First-principles data

Si–Si bond rupture on H₂O attack in aqueous medium (silicon represented by the cluster Si(OH)<sub>3</sub>–Si(SiH<sub>3</sub>)<sub>3</sub>), extra explicit H2O: 3, medium: pure water, mechanism: associative; PBE0-D3(BJ)/SMD//B3LYP-D4 (remark: this method missed its lab check; the change with temperature is unreliable); log10 of the Eyring rate per bond in s⁻¹ (80 °C, in pure water) 1.9; log10 of the Eyring rate per bond in s⁻¹ (160 °C, in pure water) 2.4
rupture of the Si–N linkage upon HF<sub>2</sub>⁻ attack on Si(NH<sub>2</sub>)<sub>3</sub>–NH<sub>2</sub> (a molecular model of silicon nitride) in aqueous media, no explicit water beyond the model, etchant concentration 1 mol·L⁻¹, associative mechanism; ωB97M-V/C-PCM//B3LYP-D4 (remark: this method missed its lab check; the change with temperature is unreliable; with so few waters the barrier may be far off; ωB97M-V's Si-N barriers are far below those from measured etch rates); log10 of the Eyring rate per bond in s⁻¹ (80 °C, 1 mol/L of etchant) 1.1
Si–H bond scission by F⁻(aq) in the silicon model cluster SiH(SiH<sub>3</sub>)(OH)–H, 3 extra explicit H2O, [etchant] = 1 M, associative pathway; DLPNO-CCSD(T)/CBS//B3LYP-D4 plus ωB97M-V/SMD solvation (remark: this method missed its lab check; the change with temperature is unreliable); log10 of the Eyring rate per bond in s⁻¹ (80 °C, 1 mol/L of etchant) -2.7
aqueous Ti-O scission with HF as the etching species (Ti(OH)<sub>3</sub>-OTi(OH)<sub>3</sub> cluster for TiO<sub>2</sub>), 6 additional explicit H₂O, etchant at 1 mol L⁻¹, path starting with binding of the new group at the metal center; r2SCAN-D4/SMD//B3LYP-D4 (remark: this method missed its lab check; the change with temperature is unreliable; the metal has fewer neighbors than in many solids, so may react far more easily than its film; the metal may hold too few waters; ωB97M-V's barriers on metals are below measured ones; forms with a further bridge, which can be much lower, were left out); log10 of the Eyring rate per bond in s⁻¹ (80 °C, 1 mol/L of etchant) 5.9
aqueous In-O scission with H<sub>2</sub>O<sub>2</sub> as the etching species (no O-O cleavage, InF<sub>2</sub>(H<sub>2</sub>O)-OIn(OH)<sub>2</sub>(H<sub>2</sub>O) cluster for In<sub>2</sub>O<sub>3</sub>), 3 additional explicit H₂O, etchant at 1 mol L⁻¹, path starting with binding of the new group at the metal center; LC-ωPBE-D3(BJ)/SMD//B3LYP-D4 (remark: this method missed its lab check; the change with temperature is unreliable; a structure keeps a stray imaginary mode; the metal has fewer neighbors than in many solids, so may react far more easily than its film; the metal may hold too few waters; ωB97M-V's barriers on metals are below measured ones; forms with a further bridge, which can be much lower, were left out); log10 of the Eyring rate per bond in s⁻¹ (80 °C, 1 mol/L of etchant) 6.4
HF<sub>2</sub>⁻-mediated Si–O bond scission in aqueous Si(OH)<sub>3</sub>-OHf(OH)<sub>3</sub> (a molecular model of hafnium silicate), 3 extra explicit H2O, [etchant] = 1 M, associative pathway; r2SCAN-D4/SMD//B3LYP-D4 (remark: this method missed its lab check; the metal has fewer neighbors than in many solids, so may react far more easily than its film; the metal may hold too few waters; forms with a further bridge, which can be much lower, were left out); log10 of the Eyring rate per bond in s⁻¹ (25 °C, 1 mol/L of etchant) 2.1
aqueous Cd-Te scission with HF as the etching species (Cd(OH)(H<sub>2</sub>O)<sub>2</sub>-TeH cluster for CdTe), 3 additional explicit H₂O, etchant at 1 mol L⁻¹, path starting with binding of the new group at the metal center; PBE0-D3(BJ)/SMD//B3LYP-D4 (remark: this method missed its lab check; the change with temperature is unreliable; the metal has fewer neighbors than in many solids, so may react far more easily than its film; the metal may hold too few waters; ωB97M-V's barriers on metals are below measured ones); log10 of the Eyring rate per bond in s⁻¹ (80 °C, 1 mol/L of etchant) 1.7
the aqueous oxidation of the Ge-H bond of Ge(GeH3)2(OH)-H (a cluster model of germanium) by HO2⁻, 3 further explicit waters, etchant at 1 mol/L, one-step oxidation; ωB97M-V/C-PCM//B3LYP-D4 (remark: this method missed its lab check; the change with temperature is unreliable; probably too high, as this functional overestimates saddles with a long O-O bond; ωB97M-V's barriers for Ge and SiGe are far above those from measured etch rates); log10 of the Eyring rate per bond in s⁻¹ (80 °C, 1 mol/L of etchant) -4.7
H<sub>3</sub>PO<sub>4</sub>-facilitated splitting of the Si–N linkage of Si(OH)<sub>3</sub>-NHSiF<sub>3</sub> (a molecular model of silicon nitride) by water in aqueous media, 3 extra explicit H2O, [etchant] = 1 M, associative pathway; PBE0-D3(BJ)/SMD//B3LYP-D4 (remark: this method missed its lab check; the change with temperature is unreliable; ωB97M-V's Si-N barriers are far below those from measured etch rates); log10 of the Eyring rate per bond in s⁻¹ (80 °C, 1 mol/L of etchant) 0.5; log10 of the Eyring rate per bond in s⁻¹ (160 °C, 1 mol/L of etchant) 0.7
Ta-O bond breaking by OH⁻(aq) in Ta<sub>2</sub>O<sub>5</sub> modeled as a TaO(OH)<sub>2</sub>-OTaO(OH)<sub>2</sub> cluster, without additional explicit water molecules, etchant 1 mol L⁻¹, hydrolysis route; ωB97M-V/C-PCM//B3LYP-D4 (remark: this method missed its lab check; the change with temperature is unreliable; rough, as its top isn't a saddle; the metal has fewer neighbors than in many solids, so may react far more easily than its film; the metal may hold too few waters; with so few waters the barrier may be far off; ωB97M-V's barriers on metals are below measured ones; forms with a further bridge, which can be much lower, were left out); log10 of the Eyring rate per bond in s⁻¹ (80 °C, 1 mol/L of etchant) -0.9
water-induced Ge–O bond scission in aqueous Ge(OH)<sub>3</sub>-OGe(OH)<sub>3</sub> (a molecular model of GeO<sub>2</sub>), extra explicit H2O: 2, medium: pure water, mechanism: associative; ωB97M-V/C-PCM//B3LYP-D4 (remark: this method missed its lab check; the change with temperature is unreliable); log10 of the Eyring rate per bond in s⁻¹ (80 °C, in pure water) 1.2; log10 of the Eyring rate per bond in s⁻¹ (160 °C, in pure water) 1.3
Si-Ge bond breaking by OH⁻(aq) in SiGe modeled as a Si(GeH<sub>3</sub>)(OH)<sub>2</sub>-GeH<sub>3</sub> cluster, no explicit water beyond the model, etchant concentration 1 mol·L⁻¹, associative mechanism; PBE0-D3(BJ)/SMD//B3LYP-D4 (remark: this method missed its lab check; the change with temperature is unreliable; with so few waters the barrier may be far off; ωB97M-V's barriers for Ge and SiGe are far above those from measured etch rates); log10 of the Eyring rate per bond in s⁻¹ (80 °C, 1 mol/L of etchant) 3.7
oxidation of the Si-H bond of Si(OSiH<sub>3</sub>)<sub>2</sub>(SiH<sub>3</sub>)-H by H<sub>2</sub>O<sub>2</sub> in aqueous HCl-containing solution, Si(OSiH<sub>3</sub>)<sub>2</sub>(SiH<sub>3</sub>)-H modelling native SiOx on Si, 3 extra waters included explicitly, relative to the preassociated etchant at 1 M, single-step oxidation path; ωB97M-V/C-PCM//B3LYP-D4 (remark: this method missed its lab check; the change with temperature is unreliable); log10 of the Eyring rate per bond in s⁻¹ (80 °C, 1 mol/L of preassociated etchant) -8.4
H<sub>3</sub>O⁺-mediated Sc–O bond hydrolysis in Sc(OH)<sub>2</sub>(H<sub>2</sub>O)–OSc(OH)<sub>2</sub>(H<sub>2</sub>O) (Sc<sub>2</sub>O<sub>3</sub> cluster model) in aqueous solution, 3 additional explicit water molecules, 1 M etchant, hydrolysis; LC-ωPBE-D3(BJ)/SMD//B3LYP-D4 (remark: this method missed its lab check; the change with temperature is unreliable; the metal has fewer neighbors than in many solids, so may react far more easily than its film; the metal may hold too few waters; ωB97M-V's barriers on metals are below measured ones; forms with a further bridge, which can be much lower, were left out); log10 of the Eyring rate per bond in s⁻¹ (80 °C, 1 mol/L of etchant) 5.9; log10 of the Eyring rate per bond in s⁻¹ (160 °C, 1 mol/L of etchant) 7.0
aqueous cleavage of the Hf-N bond of Hf(NH2)3-NHHf(NH2)3 (a cluster model of a nitrogen-rich nitride of Hf) by H2O2 (keeping its O-O bond), 3 additional explicit H₂O, etchant at 1 mol L⁻¹, path starting with binding of the new group at the metal center; PBE0-D3(BJ)/SMD//B3LYP-D4 (remark: this method missed its lab check; rough, as its top isn't a saddle; the metal has fewer neighbors than in many solids, so may react far more easily than its film; the metal may hold too few waters; ωB97M-V's barriers on metals are below measured ones; forms with a further bridge, which can be much lower, were left out); log10 of the Eyring rate per bond in s⁻¹ (25 °C, 1 mol/L of etchant) 4.2
the aqueous cleavage of the Zr-O bond of Zr(OH)3-OZr(OH)3 (a cluster model of ZrO2) by OH⁻, 3 further explicit waters, etchant at 1 mol/L, hydrolysis; r2SCAN-D4/SMD//B3LYP-D4 (remark: this method missed its lab check; the change with temperature is unreliable; the metal has fewer neighbors than in many solids, so may react far more easily than its film; the metal may hold too few waters; ωB97M-V's barriers on metals are below measured ones; forms with a further bridge, which can be much lower, were left out); log10 of the Eyring rate per bond in s⁻¹ (80 °C, 1 mol/L of etchant) 6.4